Simulation summary

As$_{2}$BeK$_{2}$Mg in Ibam, No. 72 | r2SCAN shifted to the HSE06 gap | refractive index along the a axis at 589 nm: 3.08 | refractive index at 589 nm for light polarized along b: 2.85 | RI at 589 nm (along c): 3.08